Compound; Space group; Case; Method; Remark; Result; measured
intermetallic Ni2AuSn2; P3m1, no. 156; at p = 12 GPa; HSE06 hybrid DFT; -; calculated energy band gap 0.00 eV; -
lithium aluminum gallium oxide (Li3AlGa2O6); P-31m, no. 162; -; GGA-PBEsol; -; "⟨ε_∞⟩ 3.528; long-wavelength index of refraction (isotropic average) 1.878; double refraction (n_e − n_o) -0.127"; -
scandium indium gallium nitride (ScIn3GaN5); R3m, no. 160; -; PET-OMat-S (machine-learned potential); without LO-TO splitting; ω_max(Γ) 637 1/cm; -
In4C2SSe; I-4, no. 82; -; GGA-PBEsol; -; calculated energy band gap 0.47 eV; -
lithium thorium tin selenide (Li2ThSnSe4); P2/m, no. 10; -3% biaxial strain in (001), no Poisson relaxation; r2SCAN meta-GGA; -; "mean NN distance 2.827 angstrom; distance from lithium to the closest atom in its first coordination shell 2.785 angstrom; longest Li–neighbour distance in the first coordination sphere 2.866 angstrom"; -
intermetallic Mg2PtAl; P63/mmc, no. 194; -; HISS; -; density of states within about 0.2 eV of the Fermi energy 0.230 states/eV per atom; -
MgCd3SSe3; R3m, no. 160; -; PET-OMat-S (machine-learned potential); -; V/N 28.2 Å3/atom; -
ordered NaBr0.75I0.25; I-42m, no. 121; -; r2SCAN meta-GGA; -; average electron effective mass 0.40 m_0; -
Cu2Sc2SeSTe2; C2, no. 5; cell parameters taken from Cu2Ga2SeSTe2; MACE-MPA-0+D3(BJ) (machine-learned potential); without LO-TO splitting; ω_max(Γ) 384 1/cm; -
Au2Al; C2/m; -; HSE06 hybrid DFT; -; calculated energy band gap 0.00 eV; Au2Al (phase not stated): band gap = 0 eV (metallic, no gap)
RbKNa4H6; C2/m; -; DFT-LDA; -; "longitudinal wave velocity of the polycrystalline aggregate 4.583 km/s; transverse sound velocity v_t of the polycrystalline aggregate 2.757 km/s; θ_D from elastic constants 356.8 K"; -
BSiSbN4; R3, no. 146; -; HSE06 hybrid DFT; -; V/N 14.5 Å3/atom; -
intermetallic Hf5ZrAuSn; Pmm2, no. 25; -; PET-OMat-S (machine-learned potential); -; "transverse sound velocity v_t of the polycrystalline aggregate 2.267 km/s; θ_D from elastic constants 271.4 K"; -
AlB2P3; P3m1, no. 156; -; SOGGA; -; lowest optical phonon frequency at Γ (imaginary shown as negative) 100.8 1/cm; -
GeSi2; P-3m1, no. 164; at p = 1 GPa; HSE06 hybrid DFT; -; calculated min. direct gap 1.981 eV; -
silver strontium tin chloride (Ag2SrSnCl6); R3, no. 146; -; DFT-LDA; -; V/N 25.1 Å3/atom; -